Simulation summary

CdMg3O4 (P-4m2) | HSE06 | me* 0.37 mₑ
Zr3Pd4Bi2As2 (zirconium palladium bismuth arsenide) (I-42m, tetragonal) | r²SCAN | me* 0.25 mₑ
ordered Sn0.75Si0.25S2 (P-4, tetragonal) | PBEsol | me* 0.35 mₑ
BiNbO4 (I41/amd) | r²SCAN | me* 0.50 mₑ
Fr2KScBr2Cl4 (I4/mmm, tetragonal) | PBEsol (remark: doubtful) | me* 2.20 mₑ
ordered MgS0.2Te0.8 (Imm2, orthorhombic) | r²SCAN | me* 0.25 mₑ
CaBi2SnO6 (calcium bismuth tin oxide) (R3, rhombohedral) | SCAN+rVV10 | me* 1.02 mₑ
KLiMg3O4 (potassium lithium magnesium oxide) (Cm, monoclinic) | BEEF-vdW | me* 0.40 mₑ
ordered Mg0.2Hg0.8S0.2Te0.8 (Imm2, orthorhombic) | HISS | me* 0.06 mₑ
Rb2Li2OBr2 (I4/mmm, tetragonal) | PBEsol | me* 0.35 mₑ
K2Ca2BiAs (potassium calcium bismuth arsenide) (P4mm, tetragonal) | r²SCAN | me* 0.22 mₑ
SrZnO2 (strontium zinc oxide) (P3121, trigonal) | HISS | me* 0.40 mₑ
InSnIBr2 (C2/m, monoclinic) | PBEsol | me* 0.36 mₑ
ZnCd3C4N8 (R-3m) | r²SCAN | me* 0.72 mₑ
SnPbMg2SeTe3 (Pm, monoclinic) | r²SCAN (remark: doubtful) | me* 0.26 mₑ
ordered CdS0.25Se0.5Te0.25 (I-42m, tetragonal) | PBEsol | me* 0.06 mₑ